First-principles data

At the r2SCAN with a full core hole level, an O atom (neighbours Ga at 1.84 Å (which has 4 O), Ga at 1.88 Å (4 O), In at 2.25 Å (4 O)) in amorphous InGaZnO4 of low density (4.75 g/cm³) (defect-free, quenched sample 3, 1 eV broadening, energy scale calibrated to ZnO's measured peak) (remark: such values missed their lab check; a learned potential made the glass) shows a rising-edge energy at 0.25 Mb in the O K-edge absorption spectrum of 532.28 eV, a centroid energy of the O K-edge absorption spectrum between 528 and 548 eV of 538.55 eV, a photon energy of the 1st of 2 absorption maxima at the oxygen K edge of 534.9 eV and a position of the 2nd of 2 oxygen K-edge absorption peaks of 537.9 eV.